{"formula": "MgInZr₂", "sg": "P4/mmm, tetragonal", "xc": "r²SCAN", "formation energy [eV atom⁻¹]": -0.2}